Simulation summary

According to r2SCAN meta-GGA, Ca₂Si₆Sr (C2/m, No. 12) has a ρ × λ (worst axis) of 60.9 ×10⁻¹⁶ Ω m².